First-principles data

A gain peak (mostly the O-H stretch of hydrogen-bonded OH bonded to Si; the higher in wavenumber of 2 such) in the infrared difference spectrum (after less before, reacting groups only, field normal to the surface, 20 cm-1 line width) of the step Hf-O-H* + AlMe3 → Hf-O-AlMe2* + CH4 (earlier: HfCl4 binds at O-H and loses Cl as HCl, then H2O replaces the grafted group's Cl with OH, releasing HCl (three times)) on α-cristobalite SiO2(101) with 4.9 single silanols per nm² (1.6 nm² cell) was studied in r2SCAN+rVV10 (remark: such values missed their lab check in r2SCAN+rVV10; the product may have lower forms), where its harmonic vibrational wavenumber ν̃ equals 3535 cm⁻¹.
The band of the C-C stretch of CH3 bonded to C (mixed with the wag of CH2 bonded to C and Si; one mode per cell) at the reacting site after the step N-H* + Si(nPr)(OMe)3 → N-Si(nPr)(OMe)2* + MeOH on β-Si3N4(0001) covered with NH2 (6.0 nm⁻²) and NH (6.0 nm⁻²) (supercell cross-section 1.5 nm²) was studied in r2SCAN+rVV10 (remark: such values missed their lab check in r2SCAN+rVV10; the product may have lower forms), where its harmonic vibrational wavenumber ν̃ equals 1045 cm⁻¹ and its harmonic vibrational frequency upon H-to-D isotopic substitution equals 862 cm⁻¹.
The band of the in-plane vibration of H bonded to three Mo (the higher in wavenumber of 2 such; one mode per cell) at the reacting site after the step AlHMe2 → AlMe2* + H* on pristine Mo(110) slab (supercell cross-section 1.1 nm²) was studied in DFT (PBEsol) (remark: such values missed their lab check in r2SCAN+rVV10; the product may have lower forms), where its harmonic vibrational wavenumber ν̃ equals 823 cm⁻¹.
Be on In's site next to a vacancy of P in zinc-blende InP (space group F-43m) (charge 0, Cs symmetry, local vibrational mode: the 2nd highest of 9) was studied in DFT (r2SCAN), where its ω_harm equals 556 cm⁻¹ and its ω_harm (64-site cell, 1 k-point) equals 549 cm⁻¹.
Within DFT (PBEsol), the band of the rock of CH3 bonded to N (mixed with the antisymmetric N-C stretch of CH3 bonded to N; the 2nd highest in wavenumber of 3 such; 6 modes per cell) at the reacting site after the step Ti(NMe2)4 → Ti(NMe2)3* + NMe2* on pristine Ir(111) slab (supercell cross-section 1.0 nm²) (remark: such values missed their lab check in r2SCAN+rVV10; the product may have lower forms) is found to have an intensity-weighted harmonic frequency ΣI_iω_i/ΣI_i of 1093 cm⁻¹.
The band of the C-H stretch of CH bonded to two C and Cu (4 modes per cell) at the reacting site after the step RuCp2 → Ru(C5H5)* + C5H5* on pristine Cu(111) slab (supercell cross-section 0.9 nm²) was studied in DFT (PBEsol) (remark: such values missed their lab check in r2SCAN+rVV10; the product may have lower forms), where its intensity-weighted harmonic frequency ΣI_iω_i/ΣI_i equals 3104 cm⁻¹.
Within PBEsol at r2SCAN's lattice, a N–vacancy defect pair (N_O–v_O) in cuprous oxide (space group No. 224) (charge 0, Cs but nearly C2v symmetry, local vibrational mode: the 3rd highest of 3) (remark: its lab check passed, but had no case like this; may lie within the host's longitudinal optical band) is found to have an ω_harm of 674 cm⁻¹.
Within DFT (PBEsol), the band of the antisymmetric C-H stretch of CH2 bonded to C and three Ru (one mode per cell) at the reacting site after the step ZnEt* → Zn* + Et* (earlier: ZnEt2 dissociates at its bond to Et) on pristine Ru(0001) slab (supercell cross-section 1.0 nm²) (remark: such values missed their lab check in r2SCAN+rVV10; the product may have lower forms) is found to have a harmonic vibrational wavenumber ν̃ of 2192 cm⁻¹.
Within rev-vdW-DF2, the band of the Mo-O stretch of O bonded to Mo and Si (one mode per cell) at the reacting site after the step MoO2Cl2 → MoO2Cl* + Cl* on p(2×2) asymmetric-dimer phase of bare Si(100) (supercell cross-section 1.2 nm²) (remark: the product may have lower forms) is found to have a harmonic vibrational wavenumber ν̃ of 585 cm⁻¹.
A B–Sc defect pair (B_Ga–Sc_Ga) in wurtzite gallium nitride (charge +1, Cs symmetry, local vibrational mode: the highest of 8, mainly a stretch of N-B) was studied in HSE06 at r2SCAN's lattice, where its ω_harm equals 1023 cm⁻¹.
The band of the rock of CH3 bonded to C (mixed with the rock of CH3 bonded to N; C-C stretch of CH3 bonded to C; the higher in wavenumber of 2 such; 4 modes per cell) at the reacting site after the step O-H* + Hf(NEtMe)4 → O-Hf(NEtMe)3* + HNEtMe on Ge(100)-(2×1), with one OH and one H on each dimer, and every OH on the same side of the row (1.3 nm² cell) was studied in rev-vdW-DF2 (remark: the product may have lower forms), where its intensity-weighted harmonic frequency ΣI_iω_i/ΣI_i equals 1050 cm⁻¹.
Within DFT (PBEsol), the band of the antisymmetric Mo-O stretch of O bonded to Mo (one mode per cell) at the reacting site after the step O-H* + MoO2Cl2 → O-MoO2Cl* + HCl on TiN(111), with a full layer of O in the places of the next N, and H on one O in three (0.9 nm² cell) (remark: such values missed their lab check in r2SCAN+rVV10; an idealized termination; the product may have lower forms) is found to have a harmonic vibrational wavenumber ν̃ of 937 cm⁻¹.
Within r2SCAN+rVV10, the band of the bend of OH bonded to two Hf (the lower in wavenumber of 2 such; 2 modes per cell) at the reacting site before the step O-H* + ZrCl4 → O-ZrCl3* + HCl on hydroxylated (-111) surface of monoclinic HfO2 with 2.3 terminal OH/nm² and 2.3 bridging OH/nm² (supercell cross-section 1.3 nm²) (remark: such values missed their lab check in r2SCAN+rVV10) is found to have an intensity-weighted harmonic frequency ΣI_iω_i/ΣI_i of 937 cm⁻¹ and a harmonic vibrational frequency upon H-to-D isotopic substitution of 682 cm⁻¹.
The band of the Si-O stretch of O bonded to Ga and Si (mixed with the Ga-O stretch of O bonded to Ga and Si; 2 modes per cell) at the reacting site after the step O-H* + O-SiMe2(NMe2)* → (O)2SiMe2* + HNMe2 (earlier: SiMe2(NMe2)2 binds at O-H and loses NMe2 as HNMe2) on a-InGaZnO4 terminated by OH at an areal density of 6.9 nm⁻² (supercell cross-section 1.2 nm²) was studied in DFT (PBEsol) (remark: such values missed their lab check in r2SCAN+rVV10; one small patch, and a learned potential made the glass; the product may have lower forms), where its intensity-weighted harmonic frequency ΣI_iω_i/ΣI_i equals 927 cm⁻¹.
The band of the antisymmetric deformation of CH3 bonded to Si (the lower in wavenumber of 2 such; 5 modes per cell) at the reacting site after the step SiMe3Cl → SiMe3* + Cl* on bare (0001) surface of α-Al2O3 (supercell cross-section 1.4 nm²) was studied in r2SCAN+rVV10 (remark: such values missed their lab check in r2SCAN+rVV10; other bonds also changed, which the equation doesn't show; the product may have lower forms), where its intensity-weighted harmonic frequency ΣI_iω_i/ΣI_i equals 1435 cm⁻¹ and its harmonic vibrational frequency upon H-to-D isotopic substitution equals 1036 cm⁻¹.
A N–O defect pair (N_C–O_C) in 4H-silicon carbide (space group No. 186) (4H polytype, charge -1, C1 symmetry, local vibrational mode: the 2nd highest of 2, in a phonon gap) was studied in HSE06 at r2SCAN's lattice (remark: its lab check passed, but had no case like this), where its ω_harm equals 668 cm⁻¹.
Within RPBE at r2SCAN's lattice, a Cu–H defect pair (Cu_Ga–H_i) in zincblende gallium arsenide (charge -1, C3v symmetry, local vibrational mode: the highest of 2, mainly a stretch of As-H) (remark: rough, as the stretch pulls hard on its neighbours) is found to have an ω_harm (64-site cell, 1 k-point) of 1987 cm⁻¹.
A C–H defect pair (C_i–H_i) in diamond (carbon) (charge 0, Cs symmetry, local vibrational mode: the highest of 7, mainly a stretch of C-H) was studied in RPBE at r2SCAN's lattice, where its ω_harm equals 3707 cm⁻¹.
Within PBEsol at r2SCAN's lattice, a vacancy of B next to interstitial H in BN (space group F-43m) (charge -1, C1 but nearly C3v symmetry, local vibrational mode: the highest of 2, mainly a stretch of N-H) is found to have an ω_harm of 2838 cm⁻¹.
Within RPBE at r2SCAN's lattice, an Al–N defect pair (Al_Sn–N_O) in rutile tin dioxide (charge +4, C1 symmetry, local vibrational mode: the highest of 6 found about its light atoms) (remark: its lab check passed, but had no case like this; the defect has a further local mode, which wasn't calculated) is found to have an ω_harm of 1228 cm⁻¹.